Relaxed structures from a DFT study of the gas-phase protolysis ZrCl4 + CH3C(O)OH → Zr(CH3C(O)O)Cl3 + HCl

They can include metastable forms and fragments. Learned potentials proposed many of the starting structures.

A free molecule (2 C, 3 Cl, 3 H, 2 O and 1 Zr atoms, singlet), relaxed in ωB97X-D3(BJ):
11
pbc="F F F"
Zr -0.648 -1.048 1.459
C 0.718 1.179 -1.641
H 1.809 1.262 -1.511
H 0.294 2.19 -1.579
H 0.506 0.713 -2.611
C 0.189 0.336 -0.529
O -0.107 -0.887 -0.68
O 0.036 0.822 0.652
Cl -2.791 -1.826 1.014
Cl 0.884 -2.74 1.892
Cl -0.891 -0.001 3.532

The reactants' complex (2 C, 4 Cl, 4 H, 2 O and 1 Zr atoms, singlet), relaxed in ωB97X-D3(BJ):
13
pbc="F F F"
Zr 1.23 1.348 -1.354
Cl 0.996 3.002 0.281
Cl -0.702 0.718 -2.648
Cl 3.024 -0.139 -1.188
Cl 2.086 2.697 -3.053
C -0.744 -1.299 1.895
H 0.259 -1.61 2.213
H -1.094 -0.519 2.59
H -1.45 -2.139 1.914
C -0.667 -0.688 0.533
O 0.285 0.022 0.193
O -1.682 -0.933 -0.257
H -1.541 -0.462 -1.117
